We ran DFT-r2SCAN on a Li$_2$SrGeTe$_4$(211) slab in I$\bar{4}$2m, No. 121 and found that its surface formation energy is 0.3 J/m².
We ran DFT-r2SCAN on a Ni$_3$Pt$_2$B$_2$(11$\bar{2}$) slab in C2/m, No. 12 (spin polarization neglected) and found that its surface formation energy is 1.9 J/m².